Simulation summary

Crystal & Symmetry & Functional & Electrons per atom (filled shells, Te 5p) & Band centre from the Fermi level (filled shells, Te 5p) [eV] \\
\hline
Ca4SbTe3 & Pm-3m & r2SCAN+rVV10 & 5.3 & -1.80 \\